- (1̄11)-oriented monoclinic HfO₂ after surface hydroxylation (2.3 × 10¹⁴ terminal and 2.3 × 10¹⁴ bridging OH groups/cm²), surface Hf atom (bonded to 6 O, and to Cl of the adsorbate; 1.8 Å below the adsorbate-free surface's top heavy atom; one of 2 alike) beside intact adsorbed SiCl4, surface coverage 0.76 nm⁻²: r2SCAN on r2SCAN+rVV10 geometries (remark: at best metastable, as a reacted form is lower) ground-state Bader charge of Hf 2.64 e, final-state Bader charge of Hf, including the core-hole charge 2.77 e, range of initial-state Hf 4f7/2 core-level shifts among like atoms (max − min) 0.24 eV